Simulation summary

| Formula | Symmetry | System | Method | Remark | Binding energy (positive if they attract) [eV] |
|---|---|---|---|---|---|
| Cu | No. 225 | Ta-H pair (Ta on Cu's site and interstitial H), 108-site supercell, 4.05 Å apart, sharing 1 host neighbour, H beside 6 Cu | RPBE on rescaled r2SCAN geometries | not checked against measurements | 0.043 |